## inward diffusion of Cl at the Co/Si-terminated CoSi(100) surface, 1.3 Cl atoms/nm², from its most stable site on the surface to that 2.15 to 4.3 Å deep
rev-vdW-DF2 + harmonic transition-state theory results
remark: not checked against measurements; a lower route may have been missed; the saddle leads to a state with a displaced host atom
base-10 logarithm of the rate constant in s⁻¹ at 200 °C: -89.8
base-10 logarithm of the rate constant in s⁻¹ at 300 °C: -72.1
base-10 logarithm of the rate constant in s⁻¹ at 400 °C: -59.6

## inward diffusion of H at the Ru(10-10) surface, the most weakly bound atom of an adsorbed layer of 14.4 H atoms/nm² (10 per cell), with the others left on the surface, from its most stable site up to 2.15 Å deep to that 2.15 to 4.3 Å deep, no tunneling
r2SCAN+rVV10 + harmonic transition-state theory on rescaled rev-vdW-DF2 geometries and vibrations results
remark: not checked against measurements
base-10 logarithm of the rate constant in s⁻¹ at 200 °C: 4.6
base-10 logarithm of the rate constant in s⁻¹ at 300 °C: 6.1
base-10 logarithm of the rate constant in s⁻¹ at 400 °C: 7.1

## outward diffusion of N at the ferromagnetic Ni(111) surface, 2.1 N atoms/nm², from its most stable site up to 2.15 Å deep to that on the surface
rev-vdW-DF2 + harmonic transition-state theory results
remark: this method missed its lab check
base-10 logarithm of the rate constant in s⁻¹ at 200 °C: 7.4
base-10 logarithm of the rate constant in s⁻¹ at 300 °C: 8.4
base-10 logarithm of the rate constant in s⁻¹ at 400 °C: 9.1

## outward H diffusion at NiAl(100) (Al-terminated), 1.5 H atoms/nm², from its most stable site up to 2.15 Å deep to that on the surface, no tunneling
RPBE + harmonic transition-state theory on rescaled rev-vdW-DF2 geometries and vibrations results
remark: not checked against measurements
base-10 logarithm of the rate constant in s⁻¹ at 200 °C: 12.0
base-10 logarithm of the rate constant in s⁻¹ at 300 °C: 12.2
base-10 logarithm of the rate constant in s⁻¹ at 400 °C: 12.3

## outward F diffusion at NiSi2(111) (Si-terminated), the most weakly bound atom of an adsorbed layer of 5.9 F atoms/nm² (3 per cell), with the others left on the surface, from its most stable site 2.58 to 5.16 Å deep to that up to 2.58 Å deep
BEEF-vdW + harmonic transition-state theory on rescaled rev-vdW-DF2 geometries and vibrations results
remark: not checked against measurements; a whole plane shifted sideways, so it may depend on the slab's size
base-10 logarithm of the rate constant in s⁻¹ at 200 °C: 4.6
base-10 logarithm of the rate constant in s⁻¹ at 300 °C: 6.0
base-10 logarithm of the rate constant in s⁻¹ at 400 °C: 6.9

## outward diffusion of O at the Sc-terminated ScSi(010) surface, axes c < a < b, the most weakly bound atom of an adsorbed layer of 5.2 O atoms/nm² (3 per cell), with the others left on the surface, from its most stable site 2.15 to 4.3 Å deep to that up to 2.15 Å deep
RPBE + harmonic transition-state theory on rescaled rev-vdW-DF2 geometries and vibrations results
remark: not checked against measurements; metastable, as a structure with a displaced host atom lies lower; rough, as the saddle is mainly a motion of other atoms; the saddle leads to a state with a displaced host atom
base-10 logarithm of the rate constant in s⁻¹ at 200 °C: 6.3
base-10 logarithm of the rate constant in s⁻¹ at 300 °C: 7.5
base-10 logarithm of the rate constant in s⁻¹ at 400 °C: 8.3

## F migration toward the surface in the Si/Ti-terminated C54-TiSi2(131) slab, axes a < b < c, the most weakly bound atom of an adsorbed layer of 9.5 F atoms/nm² (7 per cell), with the others left on the surface, from its most stable site up to 2.15 Å deep to that on the surface
rev-vdW-DF2 + harmonic transition-state theory results
remark: not checked against measurements; metastable, as a structure with a displaced host atom lies over 1 eV lower; rough, as the saddle is mainly a motion of other atoms; the saddle leads to a state with another adatom moved
base-10 logarithm of the rate constant in s⁻¹ at 200 °C: 12.0
base-10 logarithm of the rate constant in s⁻¹ at 300 °C: 12.1
base-10 logarithm of the rate constant in s⁻¹ at 400 °C: 12.3

## oxygen in-diffusion at W(110), the most weakly bound atom of an adsorbed layer of 5.3 O atoms/nm² (3 per cell), with the others left on the surface, from its most stable site on the surface to that up to 2.15 Å deep
r2SCAN+rVV10 + harmonic transition-state theory on rescaled rev-vdW-DF2 geometries and vibrations results
remark: not checked against measurements; the saddle leads to a state with another adatom moved
base-10 logarithm of the rate constant in s⁻¹ at 200 °C: -34.1
base-10 logarithm of the rate constant in s⁻¹ at 300 °C: -25.9
base-10 logarithm of the rate constant in s⁻¹ at 400 °C: -20.1

## Zn2SiO4 with an amorphous structure, reaction Zn-O + CH3OH → Zn-OCH3 + H-O of one molecule with one Zn-O bond, at one 2.11 Å bond picked as typical, with the attacked Zn bonded to 4 O, and the leaving O to 1 Si and 3 Zn at angles of 83°, 85° and 125° to the bond
transition-state theory on r2SCAN+rVV10 results
remark: not checked against measurements; a learned potential made the glass; other bonds change too; may be several orders of magnitude too high; the search is unsure in glasses with a metal; includes the molecule's move from another atom, where it may react more easily; a higher saddle may lie on the way; no tunnelling or back reaction
common logarithm of the rate constant in s⁻¹ at T = 25 °C, given a molecule neighboring the bond: 0.8

## outward H diffusion at Ti5Si3(0001) (Si/Ti termination), the most weakly bound atom of an adsorbed layer of 10.4 H atoms/nm² (5 per cell), with the others left on the surface, from its most stable site 2.15 to 4.3 Å deep to that up to 2.15 Å deep, no tunneling
RPBE + harmonic transition-state theory on rescaled rev-vdW-DF2 geometries and vibrations results
remark: not checked against measurements
base-10 logarithm of the rate constant in s⁻¹ at 200 °C: 9.1
base-10 logarithm of the rate constant in s⁻¹ at 300 °C: 9.8
base-10 logarithm of the rate constant in s⁻¹ at 400 °C: 10.2

## inward migration of H at the mixed Mo/Si-terminated (110) surface of tetragonal MoSi2, the most weakly bound atom of an adsorbed layer of 9.3 H atoms/nm² (5 per cell), with the others left on the surface, from its most stable site on the surface to that up to 2.15 Å deep, no tunneling
RPBE + harmonic transition-state theory on rescaled rev-vdW-DF2 geometries and vibrations results
remark: not checked against measurements; metastable, as a structure with two adatoms bonded lies lower
base-10 logarithm of the rate constant in s⁻¹ at 200 °C: -0.9
base-10 logarithm of the rate constant in s⁻¹ at 300 °C: 1.6
base-10 logarithm of the rate constant in s⁻¹ at 400 °C: 3.3

## amorphous SiO_x network with stoichiometry x = 1.75 (represented by Si40O70), reaction Si-Si + HCl → Si-Cl + H-Si of one molecule with one Si-Si bond, at one 2.35 Å bond picked for a low transition state, with the attacked Si bonded to 3 O and 1 Si, and the leaving Si to 3 O and 1 Si at angles of 105°, 112° and 116° to the bond
transition-state theory on r2SCAN+rVV10 results
remark: not checked against measurements; the glass is a bond-switching model; other bonds change too; may be several orders of magnitude too high; no tunnelling or back reaction
common logarithm of the rate constant in s⁻¹ at T = 25 °C, given a molecule neighboring the bond: -10.9
base-10 logarithm of the per-bond reaction rate in s⁻¹ under equilibrium with the gas phase (p = 1 bar, T = 25 °C): -11.0

## outward F diffusion at ZrSi2(021) (Si-terminated), axes c < a < b, the most weakly bound atom of an adsorbed layer of 9.8 F atoms/nm² (6 per cell), with the others left on the surface, from its most stable site 2.58 to 5.16 Å deep to that up to 2.58 Å deep
r2SCAN+rVV10 + harmonic transition-state theory on rescaled rev-vdW-DF2 geometries and vibrations results
remark: not checked against measurements; a lower minimum on the inner side makes the barrier from there higher; the saddle leads to a state with another adatom moved
base-10 logarithm of the rate constant in s⁻¹ at 200 °C: 5.2
base-10 logarithm of the rate constant in s⁻¹ at 300 °C: 6.5
base-10 logarithm of the rate constant in s⁻¹ at 400 °C: 7.5

## outward diffusion of H at the Cu(100) surface, the most weakly bound atom of an adsorbed layer of 15.4 H atoms/nm² (9 per cell), with the others left on the surface, from its most stable site up to 2.15 Å deep to that on the surface, no tunneling
r2SCAN+rVV10 + harmonic transition-state theory on rescaled rev-vdW-DF2 geometries and vibrations results
remark: not checked against measurements; a host atom moved far off its site; metastable, as a structure with another adatom moved lies lower; rough, as the saddle is mainly a motion of other atoms; the saddle leads to a state with another adatom moved
base-10 logarithm of the rate constant in s⁻¹ at 200 °C: 8.8
base-10 logarithm of the rate constant in s⁻¹ at 300 °C: 9.5
base-10 logarithm of the rate constant in s⁻¹ at 400 °C: 10.0

## amorphous silicon oxycarbide with 9% C and no H (modelled as Si42C10O64), reaction Si-C + HBr → Si-Br + H-C of one molecule with one Si-C bond, at one 1.85 Å bond picked as typical, with the attacked Si bonded to 3 O and 1 C, and the leaving C to 4 Si at angles of 106°, 114° and 122° to the bond
transition-state theory on r2SCAN+rVV10 results
remark: not checked against measurements; the glass is a bond-switching model; may be several orders of magnitude too high; the highest of 3 saddles; rough, as the saddle's unstable mode wasn't resolved; a higher saddle may lie on the way; the search may have missed a lower form; no tunnelling or back reaction
common logarithm of the rate constant in s⁻¹ at T = 25 °C, given a molecule neighboring the bond: -40.2
base-10 logarithm of the per-bond reaction rate in s⁻¹ under equilibrium with the gas phase (p = 1 bar, T = 25 °C): -40.4

## borophosphosilicate glass with a 3:2:14 molar ratio of boron to phosphorus to silicon (model composition Si28B6P4O75), reaction Si-O + CH3OH → Si-OCH3 + H-O of one molecule with one Si-O bond, at one 1.64 Å bond picked for a low product, with the attacked Si bonded to 4 O, and the leaving O to 1 P and 1 Si at an angle of 137° to the bond
transition-state theory on r2SCAN+rVV10 results
remark: not checked against measurements; the glass is a bond-switching model; may be several orders of magnitude too high; no tunnelling or back reaction
common logarithm of the rate constant in s⁻¹ at T = 25 °C, given a molecule neighboring the bond: -9.9
base-10 logarithm of the per-bond reaction rate in s⁻¹ under equilibrium with the gas phase (p = 1 bar, T = 25 °C): -9.9

## amorphous InGaZnO4, reaction Ga-O + NH3 → Ga-NH2 + H-O of one molecule with one Ga-O bond, at one 1.84 Å bond picked as typical, with the attacked Ga bonded to 4 O, and the leaving O to 2 Ga and 1 Zn at angles of 111° and 113° to the bond
transition-state theory on r2SCAN+rVV10 results
remark: not checked against measurements; a learned potential made the glass; other bonds change too; may be several orders of magnitude too high; the search is unsure in glasses with a metal; includes the molecule's move from another atom, where it may react more easily; the attacked bond doesn't fully break; no tunnelling or back reaction
common logarithm of the rate constant in s⁻¹ at T = 25 °C, given a molecule neighboring the bond: -11.2

## outward diffusion of N at the Al-terminated γ-TiAl(110) surface, indices of the four-atom cell, 1.5 N atoms/nm², from its most stable site 2.15 to 5 Å deep to that up to 2.15 Å deep
rev-vdW-DF2 + harmonic transition-state theory results
remark: not checked against measurements
base-10 logarithm of the rate constant in s⁻¹ at 200 °C: -10.8
base-10 logarithm of the rate constant in s⁻¹ at 300 °C: -6.6
base-10 logarithm of the rate constant in s⁻¹ at 400 °C: -3.7

## Al2SiO5 with an amorphous structure, reaction Al-O + NH3 → Al-NH2 + H-O of one molecule with one Al-O bond, at one 1.8 Å bond picked as typical, with the attacked Al bonded to 4 O, and the leaving O to 3 Al at angles of 123° and 127° to the bond
transition-state theory on r2SCAN+rVV10 results
remark: not checked against measurements; a learned potential made the glass; other bonds change too; may be several orders of magnitude too high; the search is unsure in glasses with a metal; includes the molecule's move from another atom, where it may react more easily; the attacked bond doesn't fully break; no tunnelling or back reaction
common logarithm of the rate constant in s⁻¹ at T = 25 °C, given a molecule neighboring the bond: 0.6

## GeSe with an amorphous structure, reaction Ge-Se + HF → Ge-F + H-Se of one molecule with one Ge-Se bond, at one 2.4 Å bond picked as typical, with the attacked Ge bonded to 4 Se, and the leaving Se to 2 Ge at an angle of 98° to the bond
transition-state theory on r2SCAN+rVV10 results
remark: not checked against measurements; a learned potential made the glass; may be several orders of magnitude too high; the highest of 2 saddles; no tunnelling or back reaction
common logarithm of the rate constant in s⁻¹ at T = 25 °C, given a molecule neighboring the bond: -8.7
base-10 logarithm of the per-bond reaction rate in s⁻¹ under equilibrium with the gas phase (p = 1 bar, T = 25 °C): -11.6

## outward F diffusion at CoSi2(110) (Co/Si termination), 1.2 F atoms/nm², from its most stable site up to 2.15 Å deep to that on the surface
rev-vdW-DF2 + harmonic transition-state theory results
remark: not checked against measurements
base-10 logarithm of the rate constant in s⁻¹ at 200 °C: 10.3
base-10 logarithm of the rate constant in s⁻¹ at 300 °C: 10.8
base-10 logarithm of the rate constant in s⁻¹ at 400 °C: 11.1

## organosilicate glass (SiCOH) with CH3/Si = 1/3 (Si30C10O55H30 model), reaction Si-CH3 + CH3OH → Si-OCH3 + CH4 of one molecule with one Si-CH3 bond, at one 1.83 Å bond picked as typical, with the attacked Si bonded to O at 1.61, O at 1.63, O at 1.65 and C at 1.83 Å, and the leaving C to 3 H and 1 Si at angles of 110°, 111° and 112° to the bond
transition-state theory on r2SCAN+rVV10 results
remark: not checked against measurements; the glass is a bond-switching model; may be several orders of magnitude too high; no tunnelling or back reaction
common logarithm of the rate constant in s⁻¹ at T = 25 °C, given a molecule neighboring the bond: -22.7
base-10 logarithm of the per-bond reaction rate in s⁻¹ under equilibrium with the gas phase (p = 1 bar, T = 25 °C): -22.9

## outward diffusion of Si at the Pt(111) surface, 2.1 Si atoms/nm², from its most stable site up to 2.15 Å deep to that on the surface
rev-vdW-DF2 + harmonic transition-state theory results
remark: not checked against measurements; metastable, as a structure with a displaced host atom lies lower; a lower route may have been missed; a lower minimum on the inner side makes the barrier from there higher; the saddle leads to a state with a displaced host atom
base-10 logarithm of the rate constant in s⁻¹ at 200 °C: 7.4
base-10 logarithm of the rate constant in s⁻¹ at 300 °C: 8.4
base-10 logarithm of the rate constant in s⁻¹ at 400 °C: 9.1

## amorphous organosilicate dielectric (SiCOH) with a CH2 bridge fraction of 0.25 (model composition Si32C16O48H32), reaction Si-C + HBr → Si-Br + H-C of one molecule with one Si-C bond, at one 1.87 Å bond picked for a low transition state, with the attacked Si bonded to 2 O and 2 C, and the leaving C to 2 H and 2 Si at angles of 109°, 110° and 111° to the bond
transition-state theory on r2SCAN+rVV10 results
remark: not checked against measurements; the glass is a bond-switching model; may be several orders of magnitude too high; the highest of 2 saddles; rough, as the saddle's unstable mode wasn't resolved; no tunnelling or back reaction
common logarithm of the rate constant in s⁻¹ at T = 25 °C, given a molecule neighboring the bond: -11.6
base-10 logarithm of the per-bond reaction rate in s⁻¹ under equilibrium with the gas phase (p = 1 bar, T = 25 °C): -11.7